Simulation summary

ordered Zr0.5Ti0.5Si2 (space group Amm2, No. 38), (010) face, 5.4 Å thick film | PBEsol | specific surface energy 2.24 J/m²